First-principles data

otherwise H-covered silicon(001)-2×1, strained by −3.0% in-plane, reaction Cl* + H* → HCl(g) (recombinative desorption) at the two atoms of one dimer (Si-Cl and Si-H), 2.22 nm² simulation cell
functional: r²SCAN+rVV10
zero-point correction to the reaction energy (to the separated products): -0.08 eV

amorphous InGaZnO4 with 6.9 OH groups/nm², C atom (in C4H10Al; bonded to 3 H and C; C-C 1.54 Å) of reacted AlEt3 (split into C4H10Al (on O) and C2H5 (on Ga)), adsorbate coverage of 0.86 per nm²
functional: r²SCAN ΔSCF on r²SCAN+rVV10 geometries
remark: not checked against measurements; one small patch, and a learned potential made the glass; the surface is metastable, as it has a lower form; other products may be lower
core-level C 1s binding-energy shift (relative to C bonded to 3 H and C in gaseous AlEt3): -0.46 eV
initial-state part of the C 1s shift (relative to C bonded to 3 H and C in gaseous AlEt3): 0.76 eV
final-state (screening) part of the C 1s shift (relative to C bonded to 3 H and C in gaseous AlEt3): -1.22 eV

isolated slab of 6 cation layers cut parallel to the (100) plane of β-Ga2O3 (space group C2/m), orientation referred to a 12.2 Å × 3.0 Å × 5.8 Å cell, 2×1 periodic cell, after adsorption of 2 HF per 35 Å² on each face
functional: r²SCAN+rVV10
remark: not checked against measurements
change from the bulk in the spacing between cation layers 1 and 2 (counted from the surface, mean of both faces): -0.1 %
change from the bulk in the spacing between cation layers 2 and 3 (counted from the surface, mean of both faces): 0.2 %
change from the bulk in the spacing between cation layers 3 and 4 (counted from the surface, mean of both faces): -0.1 %

isolated system of one neutral rubidium atom and one neutral bismuth atom, lowest state found, impact parameter b = 0, vs. Ecm
functional: scalar-relativistic PBE0
remark: not checked against measurements
distance of closest approach (at 300 eV): 0.991 Å
distance of closest approach (at 1000 eV): 0.733 Å
distance of closest approach (at 3000 eV): 0.530 Å

amorphous Al2O3 with 7.2 OH per nm², O atom (bonded to S, and to Al of the surface) of intact adsorbed MeSO3H, coverage 0.90 per nm²
functional: r²SCAN on r²SCAN+rVV10 geometries
remark: one small patch, and a learned potential made the glass; the surface is metastable, as it has a lower form; at best metastable, as a reacted form is lower
Bader charge of O (ground state): -1.43 e
Bader charge of O (with the core hole, counting its charge): -0.81 e
adsorbate's gain of Bader electrons with the core hole (which overstates the charge transfer): 0.11

interstitially dissolved H at the Σ3 (112)[1-10] symmetric tilt grain boundary in CsCl-type RuAl, solute concentration per unit boundary area: 4.59 nm⁻²
functional: r2SCAN
shortest H-Ru distance: 1.80 Å
shortest H-Al distance: 2.04 Å
Bader charge of the H solute: -0.43 e
expansion normal to the boundary, relative to the clean one: 0.09 Å

bare Ru(0001), ordered monolayer of the alkyne C20H38 (R-C≡CH → RCC* + ½ H2, R = octadecyl)
functional: rev-vdW-DF2
remark: this kind of calculation missed its lab check
packing density with the lowest energy per molecule (out of 3.97, 4.54 and 5.29): 3.97 molecules/nm²

monoclinic HfO2 (space group P2_1/c), Ir_Hf, spin magnetic moments of 1 and 0 μB in charge states -2 and -3, respectively
functional: DD-r²SCAN
remark: one charge is never the lowest (negative U); such barriers missed their lab check, and real ones can be far lower
classical capture barrier from the configuration-coordinate curves (electron capture at charge -2): 0.14 eV
Marcus capture barrier (electron capture at charge -2): 0.19 eV

adsorbate-free CoSi2(111) cut to expose an intact Si-Co-Si sandwich layer, O atom (bonded to Mo, and to Si and Co of the surface; one of 2 alike) of intact adsorbed MoO2Cl2, adsorbate coverage of 0.91 per nm²
functional: r²SCAN ΔSCF on r²SCAN+rVV10 geometries
remark: not checked against measurements; partly dissociated, with a bond stretched by over 18%
core-level O 1s binding-energy shift (relative to O bonded to Mo in gaseous MoO2Cl2, after adding the adsorbate-free surface's work function): -2.77 eV
initial-state part of the O 1s shift (relative to O bonded to Mo in gaseous MoO2Cl2, after adding the adsorbate-free surface's work function): -0.16 eV
final-state (screening) part of the O 1s shift (relative to O bonded to Mo in gaseous MoO2Cl2, after adding the adsorbate-free surface's work function): -2.61 eV

Al(CH3)Br(a) → AlBr(a) + CH3(a), Al3Sc(111), Al/Sc termination
functional: rev-vdW-DF2
Al-C distance in the transition state (breaking bond): 2.63 Å
magnitude of the transition state's imaginary frequency (rigid slab): 110 cm-1
net Bader charge on the adsorbate in the transition state: -1.03 e
zero-point correction to the forward barrier: -0.03 eV

a free-standing (10-10) film of 6 cation layers cut from wurtzite (P63mc) ZnO, 2×1 cell, with 1 NH3 taken up on each face per 34 Å² cell
functional: r²SCAN+rVV10
remark: not checked against measurements; sensitive to the arrangement of H
effective coordination number in cation layer 1 (counted from the face with the higher vacuum level): 3.7
effective coordination number in cation layer 2 (counted from the face with the higher vacuum level): 4.0
effective coordination number in cation layer 3 (counted from the face with the higher vacuum level): 4.0
effective coordination number in cation layer 4 (counted from the face with the higher vacuum level): 4.0
effective coordination number in cation layer 5 (counted from the face with the higher vacuum level): 4.0
effective coordination number in cation layer 6 (counted from the face with the higher vacuum level): 3.7

pristine rutile TiO2(110) after adsorption of 0.9 HBr/nm², in-plane supercell area: 1.15 nm2
functional: HSE06//r²SCAN+rVV10
remark: sensitive to the slab's thickness
shift of the vacuum level from the unmodified surface (against the potential deep in the slab): 0.15 eV

WN(0001)/w-GaN(0001)/WN(0001) junction in short circuit with W termination of both electrodes, 8 cation planes thick, NiAs-type WN strained to fit the film, single domain, planes counted from the interface that the polarization points away from
functional: r²SCAN+rVV10
remark: not checked against measurements; an interface reacted
out-of-plane polar cation-anion offset in cation plane 7: 0.67 Å
out-of-plane polar cation-anion offset in cation plane 8: -1.13 Å

Mo(CH3C(O)CC(CH3)O)(acac)2 adsorbed on Mo(110), acac: acetylacetonate
functional: RPBE//rev-vdW-DF2
remark: the same calculation in rev-vdW-DF2 missed its lab check; some starts fell apart, so it may be short-lived
formation energy (against Mo(s), CH4(g), H2O(g) and H2(g)): 16.95 eV

4H-SiC(0001), with one OH on each top Si atom, surface O atom (bonded to H and Si, and to Hf of the adsorbate; donating an H bond to O; level with the adsorbate-free surface's top heavy atom; one of 2 alike) beside the adsorbed product of the step O-H* + Hf(NMe2)4 → O-Hf(NMe2)3* + HNMe2, coverage 1.02 per nm²
functional: r²SCAN ΔSCF on r²SCAN+rVV10 geometries
remark: its lab check passed, but had no case like this; an idealized termination; the product may have lower forms
core-level O 1s binding energy (from the vacuum level of the adsorbate-free surface, calibrated to one measured line): 537.26 eV

defect complex V_O + 2 H near the heterointerface of an amorphous HfO2 film on amorphous In2O3, z = 0.0 Å into amorphous HfO2, with z = 0 at interface 1
functional: HSE06
remark: one site in one model
net spin moment (charge state +2): 0.00 μB

cyclo[CH(SiI3)CHCHCHCH] adsorbed on Si-terminated NbSi2(10-12)
functional: detailed balance with unit sticking on r²SCAN+rVV10//rev-vdW-DF2
remark: the same calculation in rev-vdW-DF2 missed its lab check on binding energies
log10 of the desorption rate constant in s⁻¹ (200 °C): 2.3
log10 of the desorption rate constant in s⁻¹ (300 °C): 5.4
log10 of the desorption rate constant in s⁻¹ (400 °C): 7.5

gas-phase dissociative ionization e⁻ + MoCl5(NHtBu) → MoCl5 + NHtBu⁺ (rearranged) + 2 e⁻
functional: PBE0-D3(BJ)//ωB97X-D3(BJ)
remark: not checked against measurements; the neutral has a lower form
thermochemical threshold energy at 0 K: 6.30 eV

amorphous Ga-Zn oxide (Ga:Zn = 1:1), Ga atom (bonded to 4 O; 2.12 Å from the defect) at an O vacancy holding two H (charge +2; as one H on metal and a hydroxyl; the missing O was bonded to 2 Ga and 1 Zn; nearest metals Ga at 1.7 Å, Ga at 2.1 Å, Zn at 2.2 Å, Zn at 3.3 Å and Zn at 3.5 Å)
functional: r2SCAN
remark: such values missed their lab check; a learned potential made the glass
quadrupole coupling C_Q of ⁷¹Ga: 24.1 MHz
field-gradient asymmetry η: 0.48

the aqueous half-reaction [Fe(OH)(H2O)5]²⁺ + e⁻ ⇌ [Fe(OH)(H2O)5]⁺
functional: LC-ωPBE-D3(BJ)/SMD//B3LYP-D4 with no outer waters and a literature proton hydration energy
remark: the same calculation in ωB97M-V/SMD missed its lab check; the method's mean absolute error on like measurements is 0.44 V
standard reduction potential vs SHE: 1.01 V

the first transition state in the aqueous cleavage of the Si-Ge bond of Si(GeH3)3-GeH3 (a cluster model of SiGe) by HF2⁻, 3 further explicit waters, etchant at 1 mol/L, associative path; at this point: Si-F forms and 2 H transfers
functional: B3LYP-D4/C-PCM
Si-Ge distance (bond to the leaving group): 2.392 Å
magnitude of the imaginary frequency: 74 cm-1
Si-F distance (forming bond): 2.053 Å
angle between the forming bond and the bond to the leaving group: 82 degrees

GaN (P63mc) with O on 1.39% of the N sites (6.1×10²⁰ cm⁻³), periodic array of neutral dopants, at the undoped r2SCAN lattice, no spin-orbit coupling
functional: LAK on r²SCAN geometries
remark: not checked against measurements
number of free electrons per dopant: 1

gas-phase ion-pair process e⁻ + SnCl(OH)2 → SnCl(OH)⁺ + OH⁻ + e⁻
functional: ωB97M-V//ωB97X-D3(BJ)
remark: not checked against measurements
thermochemical threshold energy at 0 K: 9.82 eV

gas-phase reaction Ti(C5Me5)I3 → Ti(C5Me5)I2 + I
functional: ωB97M(2)//PBE0-D3(BJ)
remark: the functionals disagree widely
bond dissociation enthalpy at 298 K: 252.9 kJ/mol